First-principles data

GGA-PBE run on Cu17Pd4Mn7 [P4mm] finished: magnetic moment = 0.16 μB per atom
GW (G0W0@PBEsol) run on SiGe [P3m1], at 2 GPa finished: theoretical band gap = 0.80 eV; vs lab value: Si0.5Ge0.5 (alloy, amorphous): optical gap = 1.43 eV (film, hydrogenated a-Si,Ge:H, about 50 at.% Ge, magnetron sputtered, Tauc plot)
GGA-PBEsol run on AlGaAsSb [R3m], biaxial ε∥ = +1%, (10-10) plane finished: energy relative to the unstrained cell = 1.859 meV/atom, mean in-plane stress, positive in tension = 1.213 GPa
vdW-DF2 run on Ga2CS [R3m] finished: bulk modulus = 60 GPa